First-principles data

## oxygen interstitial near the heterointerface of an amorphous HfO₂ film on amorphous InGaZn₄O₇, depth of 4.0 Å in amorphous InGaZn₄O₇ from interface 2, 1 O neighbor(s) in charge state +2, 4 Zn neighbor(s) in charge state -2
hybrid DFT (HSE06) results
remark: one site in one model; a metastable level; this method missed its lab check
transition level above valence band of amorphous InGaZn4O7 (-1/-2): 1.47 eV
transition level below conduction band of amorphous InGaZn4O7 (-1/-2): 1.01 eV
transition level above valence band of amorphous HfO2 (-1/-2): 1.49 eV
transition level below conduction band of amorphous HfO2 (-1/-2): 4.06 eV